GGA-PBEsol predicts that BeTe in F-43m (in shear on (111) along [1-10], other stresses relaxed) has a true (Cauchy) shear stress when sheared by 21% of 5.74 GPa, a true (Cauchy) shear stress when sheared by 24.5% of 6.25 GPa, a true (Cauchy) shear stress when sheared by 28% of 6.62 GPa, a true (Cauchy) shear stress when sheared by 31.5% of 6.89 GPa, a true (Cauchy) shear stress when sheared by 35% of 7.02 GPa and a true (Cauchy) shear stress when sheared by 38.5% of 7.03 GPa.

PBEsol ΔSCF on r2SCAN+rVV10 geometries predicts that an N atom (in C4H12NSi; bonded to 2 C and Si) of the adsorbed product of the step O-H* + SiH2(NEt2)2 → O-SiH2(NEt2)* + HNEt2 on hydroxylated w-ZnO(10-10), 3.0 OH_t + 3.0 OH_b + 3.0 H2O per nm² (surface coverage 0.75 nm⁻²) (remark: its lab check passed, but had no case like this; the product may have lower forms) has an EB(N 1s) (adsorbate-free surface E_vac = 0, calibrated to one experimental line) of 402.82 eV.

r2SCAN on HSE06 geometries gives a beryllium dopant on a gallium site complexed with a beryllium dopant on a gallium site in beta-gallia in C2/m (charge -1, spin 1/2, on the Ga site with 4 O at a mean 1.84 Å and the Ga site with 4 O at a mean 1.84 Å, about Cs symmetry, nucleus: Ga with 6 O at 1.92 to 2.12 Å, 2.12 Å from the atom with the most spin) (remark: the isotropic part lacks core polarization; in a test radical the isotropic part was over 25% off the all-electron value) a ⁶⁹Ga isotropic hyperfine coupling of -47.3 MHz and an anisotropic part (A∥ − a_iso)/2 of the ⁶⁹Ga hyperfine interaction of -1.23 MHz.

DD-r2SCAN predicts that an aluminum vacancy defect complexed with a carbon dopant on a nitrogen site in wurtzite aluminum nitride in P63mc (total spin moment of 0 μB in the 0 charge state and 1 μB in the -1 charge state, with a metastable structure in the 0 charge state) (remark: one charge is never the lowest (negative U); the same atoms are lower as another defect; a lower electronic state was found; the carrier changes its orbital on the way; such barriers missed their lab check, and real ones can be far lower) has a classical activation energy for hole capture at charge -1, from the CC diagram of 0.04 eV and a nonradiative hole capture barrier in the Marcus approximation, charge state -1 before capture of 0.02 eV.

r2SCAN+rVV10 gives an F atom (in F3Si; bonded to Si; one of 2 alike) of reacted SiF4 (split into F3Si (on O and Ti) and F (on Ti)) on clean anatase TiO2(101) (surface coverage 0.86 nm⁻²) (remark: other products may be lower) a r(F-Si) of 1.56 Å and a vertical offset Δz from the highest non-H atom of the pre-adsorption surface of 2.4 Å.

harmonic transition-state theory on RPBE//rev-vdW-DF2 predicts that the reaction AlH2(iPr-amd)* → AlH2* + iPr-amd* on Al-terminated NiAl(100) (iPr-amd: N,N'-diisopropylacetamidinate) (remark: the barrier may be far too high, as the path may not begin at the reactant's lowest pose) has a log10 of the forward rate constant in s⁻¹ at 200 °C of 9.9, a log10 of the forward rate constant in s⁻¹ at 300 °C of 10.6, a log10 of the forward rate constant in s⁻¹ at 400 °C of 11.1, a log10 of the reverse rate coefficient in s⁻¹ per surface site at 300 °C, for unit coverages of the reacting species of 1.6 and a common logarithm of the reaction probability per molecule striking the surface from the gas at 300 °C of -3.2.

rev-vdW-DF2 gives (CH3)3CNH2 on NH-precovered Mo(110) (10.7 NH/nm²) (A = 1.12 nm²) (remark: this method missed its lab check on clean surfaces) a binding energy to the surface (negative if bound) of -0.62 eV and an E_ads − E_ads(clean surface), positive if weaker of 0.72 eV.

ωB97M-V//r2SCAN+rVV10 predicts that the reaction HfH4* → Hf vacancy + HfH4(g) at a top Hf atom (originally bonded to 6 F) on HfF4 surface with (-111) orientation (cell area 1.78 nm²) (remark: not checked against measurements) has an energy change on desorption of the etch product of 3.66 eV.

PBEsol ΔSCF on r2SCAN+rVV10 geometries predicts that a Si atom (in Cl3Si; bonded to 3 Cl, and to O of the surface) of reacted SiCl4 (split into Cl3Si (on Hf and O) and Cl (on Hf)) on bare monoclinic HfO2(001) (coverage 0.95 per nm²) (remark: its lab check passed, but had no case like this; the surface is metastable, as it has a lower form; includes a rearrangement of the slab; other products may be lower) has an EB(Si 2p3/2) (adsorbate-free surface E_vac = 0, calibrated to one experimental line) of 108.91 eV.

r²SCAN predicts that vacancy-mediated migration of vanadium in Ti2AlN in P63/mmc (on the Al sublattice, in a pair with one Al vacancy) (remark: this method missed its lab check; an upper bound) has an extrinsic diffusion activation energy (fixed vacancy concentration) of 0.91 eV.

r2SCAN ΔSCF gives an O atom (of a hydroxyl; neighbours Zn at 2.00 Å (which has 5 O), In at 2.15 Å (5 O); H at 0.987 Å; 0.99 Å from the defect) at an O vacancy holding two H (charge +2; as one H on metal and a hydroxyl; the missing O was bonded to 2 In and 1 Zn; nearest metals Zn at 1.9 Å, In at 2.0 Å, In at 2.0 Å, In at 3.2 Å and Zn at 3.9 Å) in amorphous ternary oxide containing indium and zinc in a mole ratio of 1 to 2 (remark: a learned potential made the glass; without the cell's charged background, about 0.2 eV higher per unit of positive charge) an O 1s binding energy relative to the average for oxygen in the defect-free film of 0.85 eV.

PBEsol ΔSCF on HSE06 geometries predicts that a Si atom (bonded to 1 H at 1.47 Å and 3 O at 1.63 to 1.65 Å; 1.6 Å from the defect's centre; 2.6 Å into the amorphous SiO2 from the interface) at an O dangling bond (backed by one Si) (charge 0; spin moment 1 μB; 4.2 Å into the amorphous SiO2 from the interface) in a stack of SiO2 film on the Si(111) substrate (remark: atoms' shifts narrowly missed their lab check; one small model of the interface; atoms move off their sites; the defect has rebonded away from its first site; the frozen core made Si's shifts 12% too large in test molecules) has a contribution of initial-state effects to the silicon 2p XPS shift compared with the same atom without the defect of 0.48 eV and a final-state term of ΔEB(Si 2p) relative to the same atom in the defect-free model of 0.80 eV.

optB86b-vdW on r2SCAN geometries predicts that vacancy-mediated migration of cadmium in TiTaN2 in I41/amd (alloy with ordered site occupancy, diffusing atom at a N lattice site, forming a pair with a missing N atom) (remark: not checked against measurements) has a vacancy–solute binding energy, positive for attraction of 0.80 eV.

harmonic transition-state theory on r2SCAN+rVV10//rev-vdW-DF2 gives the reaction of adsorbed HfF2 with adsorbed H to form adsorbed HfF and HF on the Si-terminated (210) surface of HfSi (lattice constants b < c < a) (remark: the same calculation in rev-vdW-DF2 missed its lab check on barriers) a 200 °C forward rate constant per site at unit coverages, log10(k/s⁻¹) of -15.3, a 300 °C forward rate constant per site at unit coverages, log10(k/s⁻¹) of -10.1, a 400 °C forward rate constant per site at unit coverages, log10(k/s⁻¹) of -6.4 and a log10 of the reverse rate coefficient in s⁻¹ per surface site at 300 °C, for unit coverages of the reacting species of 10.9.

G0W0@ωB97X-D3(BJ)//ωB97X-D3(BJ) predicts that gaseous P(NH2)(OtBu)2 (name: aminobis(tert-butoxy)phosphine) has an ionisation energy of occupied level 13, counted from the highest, degenerate levels grouped of 15.4 eV, an ionisation energy of occupied level 14, counted from the highest, degenerate levels grouped of 15.7 eV, an ionisation energy of occupied level 15, counted from the highest, degenerate levels grouped of 16.1 eV, an ionisation energy of occupied level 16, counted from the highest, degenerate levels grouped of 16.8 eV, an ionisation energy of occupied level 17, counted from the highest, degenerate levels grouped of 17.5 eV and an ionisation energy of occupied level 18, counted from the highest, degenerate levels grouped of 18.6 eV.

ωB97M-V/C-PCM//B3LYP-D4 predicts that the cleavage of the Si–O bond in the Hf silicate model cluster SiF3-OHf(OH)3 by aqueous HF2⁻ (explicit solvation by 3 further H2O, 1 mol dm⁻³ etchant, by an associative mechanism) (remark: this method missed its lab check; includes the metal's uptake of water; the metal may hold too few waters; forms with a further bridge, which can be much lower, were left out) has a ΔGRC relative to isolated reactants (T = 25 °C) of -66.2 kJ/mol, a Gibbs free energy of the first transition state (Si-F bond formation) relative to the separated reactants at 25 °C of -68.0 kJ/mol, a relative Gibbs energy of intermediate 1 (adduct, 25 °C, separated reactants = 0) of -95.5 kJ/mol, a G(TS2) − G(separated reactants) for the Si–F bond-forming and H-transfer step at 25 °C of -58.8 kJ/mol, a Gibbs free energy of the second intermediate (adduct) relative to the separated reactants at 25 °C of -90.0 kJ/mol and a free energy of the third transition state (2 hydrogen transfers) relative to the isolated reactants at 25 °C of -64.3 kJ/mol.

r2SCAN-D4/SMD//B3LYP-D4 predicts that the aqueous Si-Si bond oxidation reaction Si(SiH3)(OH)2-SiH3 + Cl2 (cluster model of silicon) (one-step oxidation, [etchant] = 1 M, 3 extra explicit H2O) (remark: this method missed its lab check) has a ΔGRC relative to isolated reactants (T = 25 °C) of 14.3 kJ/mol, a Gibbs energy of the transition state relative to the separated reactants (2 Si-Cl bonds form, Si-Si breaks and Cl-Cl breaks, 25 °C) of 36.6 kJ/mol and a Gibbs free energy of the product complex relative to the separated reactants at 25 °C of -401.1 kJ/mol.

r2SCAN with half a core hole predicts that an O atom (of a hydroxyl; neighbours Ga at 1.91 Å (which has 5 O), In at 2.37 Å (6 O); H at 0.974 Å; 0.97 Å from the defect) at interstitial H (charge +1; as a hydroxyl; nearest metals Ga at 2.3 Å, Ga at 2.6 Å, In at 2.6 Å, In at 3.0 Å and Ga at 3.0 Å) in amorphous In-Ga-Zn-O (In:Ga:Zn = 2:3:1) (spectrum broadened by 1 eV, photon energies calibrated using the experimental ZnO peak) (remark: such values missed their lab check; a learned potential made the glass) has an oxygen K-edge XAS onset (0.25 Mb cross-section threshold) of 533.22 eV, an O K-edge absorption centroid position in the 528–548 eV window of 539.92 eV, an energy position of peak 1 of 3 in the O K-edge X-ray absorption near-edge structure of 534.8 eV, an absorption peak position E_peak at the O K edge (peak 2 of 3) of 538.9 eV and an O K-edge XANES peak position (peak 3 of 3) of 540.7 eV.

r2SCAN with semicore states predicts that an O atom (bonded to 2 Ga and 1 Zn at 1.85 to 1.94 Å) in amorphous In-Ga-Zn oxide (In:Ga:Zn = 1:3:2) (defect-free, quenched sample 8) (remark: such values missed their lab check; a learned potential made the glass) has a ¹⁷O quadrupolar coupling constant C_Q of 2.85 MHz.

r²SCAN gives a nickel dopant on a lithium site in ferroelectric lithium tantalate in R3c a shortest Ni–O bond length, q = +3 of 1.88 Å, a Ni displacement from the ideal lattice site, charge state +3 of 0.33 Å, a shortest Ni–O bond length, q = +2 of 1.91 Å, a Ni displacement from the ideal lattice site, charge state +2 of 0.27 Å, a shortest Ni–O bond length, q = +1 of 2.06 Å and a Ni displacement from the ideal lattice site, charge state +1 of 0.19 Å.

RPBE ΔSCF on r2SCAN+rVV10 geometries predicts that an N atom (bonded to H, C and Si; donating an H bond to O; one of 2 alike) of intact adsorbed SiH2(NHtBu)2 on Ru(0001), with a quarter layer of O in hcp hollows (2×2) (coverage 0.57 per nm²) (remark: its lab check passed, but had no case like this; at best metastable, as a reacted form is lower) has an EB(N 1s) (EF = 0, calibrated to one experimental line) of 397.84 eV.

r²SCAN predicts that P on In's site next to a vacancy of In in zinc-blende InP in F-43m (charge -1, Cs symmetry, local vibrational mode: the 6th highest of 10 found about its light atoms, mostly of atoms other than the defect's P, in a phonon gap) (remark: further local modes may be missing) has a fraction of the mode's kinetic energy on one P atom 2.28 Å from the defect P atom of 0.19, a mode kinetic energy fraction on the top contributor of 4 nearby P atoms of 0.08, a fractional contribution of a nearby phosphorus atom to the kinetic energy of the mode (2nd highest of 4 such contributions) of 0.08, a modal KE fraction (nearby P, 3rd highest value of 4) of 0.07, a kinetic-energy fraction of the mode carried by the higher-contributing of 2 P atoms 2.29 Å from the defect's P of 0.07 and a normalized kinetic energy distribution (KED) weight of the P atom contributing 4th most to the mode out of 4 nearby of 0.07.

PBEsol with a finer k-mesh on r2SCAN+rVV10 geometries gives a shorted capacitor of polar (Pca21) ZrO2 (001) between W(110) electrodes (8 cation planes thick, bcc W strained to fit the film, abrupt single-domain model, polarization counted from cubic fluorite, with 1/2 O added for each outermost cation at its top interface, polarized toward the top interface) (remark: the same calculation in HSE06 missed its lab check) an EC − EF at the interface that the polarisation points away from of 1.27 eV, an electron barrier Φe at the interface with positive bound polarization charge of 1.05 eV, a hole SBH at the interface on the tail side of the polarization vector of 2.58 eV and a depth of the valence-band maximum below the electrode Fermi level (P toward the interface) of 2.80 eV.

r2SCAN+rVV10//rev-vdW-DF2 gives the reaction Rh(CH2CHCH2)(CO)2* → Rh(CO)2* + CH2CHCH2* on Al/Rh-terminated RhAl(110) precovered with 15.8 Al per nm² (1.01 nm² cell) (remark: the same calculation in rev-vdW-DF2 missed its lab check on clean surfaces' barriers; the surface itself rearranges; DFT didn't follow the whole path; the saddle is mainly another motion than the bond's breaking) an activation energy from the adsorbed reactant of 0.10 eV and an apparent activation barrier, referenced to the gas-phase reactant of -1.81 eV.